First-principles data

The 84 O atoms in amorphous oxide of In and Zn in the atomic ratio 1:2 (no defects, quench #6) was studied in DFT-r2SCAN (remark: not checked against measurements; a learned potential made the glass), where its standard deviation of the initial-state O 1s core-level shift across atoms equals 0.25 eV, its initial-state min(EB) − ⟨EB⟩ for O 1s equals -0.54 eV and its largest upward shift of the O 1s core-level binding energy from its site-averaged value (initial-state model) equals 0.61 eV. Within DFT-r2SCAN, the 108 O atoms in amorphous oxide of In and Ga in the atomic ratio 1:2 (no defects, quench #6) (remark: not checked against measurements; a learned potential made the glass) is found to have a standard deviation of the initial-state O 1s core-level shift across atoms of 0.37 eV, an initial-state min(EB) − ⟨EB⟩ for O 1s of -0.87 eV and a largest upward shift of the O 1s core-level binding energy from its site-averaged value (initial-state model) of 0.96 eV. The 78 O atoms in amorphous oxide of Ga and Zn in the atomic ratio 1:5 (no defects, quench #7) was studied in DFT-r2SCAN (remark: not checked against measurements; a learned potential made the glass), where its standard deviation of the initial-state O 1s core-level shift across atoms equals 0.33 eV, its initial-state min(EB) − ⟨EB⟩ for O 1s equals -0.82 eV and its largest upward shift of the O 1s core-level binding energy from its site-averaged value (initial-state model) equals 0.79 eV.